DFT results

Rh₂SiAs (No. 26)
functional: r2SCAN meta-GGA
volume-normalized absorption cross section of a small nanosphere in water (400–700 nm): 9.8 μm²/μm³
volume-normalized absorption cross section of a small nanosphere in water (700–1350 nm): 3.2 μm²/μm³

CaZn₂In₂ intermetallic (No. 139)
functional: r2SCAN meta-GGA
volume-normalized absorption cross section of a small nanosphere in water (400–700 nm): 11 μm²/μm³
volume-normalized absorption cross section of a small nanosphere in water (700–1350 nm): 6.8 μm²/μm³

Ca₂Mg₃Pd₄ intermetallic (No. 64)
functional: r2SCAN meta-GGA
volume-normalized absorption cross section of a small nanosphere in water (400–700 nm): 30 μm²/μm³
volume-normalized absorption cross section of a small nanosphere in water (700–1350 nm): 4.5 μm²/μm³

RhPdSn intermetallic (No. 194)
functional: r2SCAN meta-GGA
volume-normalized absorption cross section of a small nanosphere in water (400–700 nm): 21 μm²/μm³
volume-normalized absorption cross section of a small nanosphere in water (700–1350 nm): 6.8 μm²/μm³

VCr₄Al intermetallic (No. 216)
functional: r2SCAN meta-GGA
volume-normalized absorption cross section of a small nanosphere in water (400–700 nm): 8.4 μm²/μm³
volume-normalized absorption cross section of a small nanosphere in water (700–1350 nm): 2.2 μm²/μm³

Ba₂Pd₂Zn intermetallic (No. 71)
functional: r2SCAN meta-GGA
volume-normalized absorption cross section of a small nanosphere in water (400–700 nm): 23 μm²/μm³
volume-normalized absorption cross section of a small nanosphere in water (700–1350 nm): 8.0 μm²/μm³

Zr₄PtAu intermetallic (No. 124)
functional: r2SCAN meta-GGA
volume-normalized absorption cross section of a small nanosphere in water (400–700 nm): 18 μm²/μm³
volume-normalized absorption cross section of a small nanosphere in water (700–1350 nm): 4.2 μm²/μm³

La2Ir3PdAl4 (P-4m2)
functional: r2SCAN meta-GGA
volume-normalized absorption cross section of a small nanosphere in water (400–700 nm): 16 μm²/μm³
volume-normalized absorption cross section of a small nanosphere in water (700–1350 nm): 6.1 μm²/μm³

filled skutterudite Ru₄SrSb₁₂
functional: r2SCAN meta-GGA
volume-normalized absorption cross section of a small nanosphere in water (400–700 nm): 6.4 μm²/μm³
volume-normalized absorption cross section of a small nanosphere in water (700–1350 nm): 2.9 μm²/μm³

Ba2Pt3Zn6 (P-62m)
functional: r2SCAN meta-GGA
volume-normalized absorption cross section of a small nanosphere in water (400–700 nm): 21 μm²/μm³
volume-normalized absorption cross section of a small nanosphere in water (700–1350 nm): 5.1 μm²/μm³

Ag₄SeF (No. 11)
functional: r2SCAN meta-GGA
volume-normalized absorption cross section of a small nanosphere in water (400–700 nm): 15 μm²/μm³
volume-normalized absorption cross section of a small nanosphere in water (700–1350 nm): 6.7 μm²/μm³

Ta₂NbMo intermetallic (No. 216)
functional: r2SCAN meta-GGA
volume-normalized absorption cross section of a small nanosphere in water (400–700 nm): 12 μm²/μm³
volume-normalized absorption cross section of a small nanosphere in water (700–1350 nm): 5.1 μm²/μm³

Sc₆NiRu intermetallic (No. 139)
functional: r2SCAN meta-GGA
volume-normalized absorption cross section of a small nanosphere in water (400–700 nm): 18 μm²/μm³
volume-normalized absorption cross section of a small nanosphere in water (700–1350 nm): 7.2 μm²/μm³

platinum arsenide Pt₅As₂ (No. 15)
functional: r2SCAN meta-GGA
volume-normalized absorption cross section of a small nanosphere in water (400–700 nm): 14 μm²/μm³
volume-normalized absorption cross section of a small nanosphere in water (700–1350 nm): 4.4 μm²/μm³

Zn5Ga6Al (C2/m)
functional: r2SCAN meta-GGA
volume-normalized absorption cross section of a small nanosphere in water (400–700 nm): 4.0 μm²/μm³
volume-normalized absorption cross section of a small nanosphere in water (700–1350 nm): 2.3 μm²/μm³

Th7Ni3 (P63mc)
functional: r2SCAN meta-GGA
volume-normalized absorption cross section of a small nanosphere in water (400–700 nm): 12 μm²/μm³
volume-normalized absorption cross section of a small nanosphere in water (700–1350 nm): 2.4 μm²/μm³